First-principles data

According to r²SCAN, Si solute at the fcc Ir Σ3 (112)[1-10] STGB (substitutional (Ir replaced), solute loading 5.52 atoms per nm²) has a smallest distance between an silicon atom and any iridium atom of 2.45 angstrom, a minimum Si-Si distance of 2.72 angstrom, a Bader-analysis charge state of the silicon solute (negative = electrons gained) of 1.32 e and a grain boundary expansion relative to the clean boundary, measured along the boundary normal of -0.16 angstrom.